Simulation summary

V_Mn^{×} (site 1 of 2) in Cs2Mn3Se4 [Ibam] (36-atom supercell, elemental reference states) was studied in r²SCAN+rVV10 (remark: not the ground state; doubtful: it includes the strain energy of another functional's geometry), where its formation energy equals 2.6 eV.